DFT results

[DFT-PBE] HfNb3Se8 in Cmmm: formation energy = -0.78 eV per atom
[TPSS] Nb3AsP2 in Cm, Cm order with 42% unlike pairs (remark: doubtful: it includes the strain energy of another functional's geometry): formation energy = -0.93 eV per atom
[DFT (r2SCAN)] TaSeS, two-dimensional (2D) nanosheet (remark: doubtful: it includes the strain energy of another functional's geometry): formation energy = -1.06 eV per atom
[WC] AgCuSnBi in P3m1, no. 156 (remark: doubtful: it includes the strain energy of another functional's geometry): formation energy = 0.03 eV per atom